Simulation summary

Formula	Symmetry	Case	experiment	Theory	Remark	Result
ZrPt2S2Se4	Cm	sheet, 1 layer	-	rVV10	doubtful	E_vac − E_CBM 5.0 eV
2H-tungsten ditelluride	-	-	WTe2 (1T', 6-layer polytype): band gap = 0.06 eV (quantum spin Hall monolayer on bilayer graphene/6H-SiC, scanning tunneling spectroscopy)	LDA (VWN)	-	calculated E_g 0.9 eV
Al₂Ge₂O₇	P2₁/m	In_{Ge} defect (site 1 of 2), 1/8 substitution	-	vdW-DF	-	total magnetic moment per cell 1 μB; largest single-site spin moment (m_max) 0.448 μB
Li2H6PtO6	P-3	sheet, 2 layers	-	r2SCAN+D3(BJ)	doubtful: the cell isn't fully relaxed	ionisation energy 4.8 eV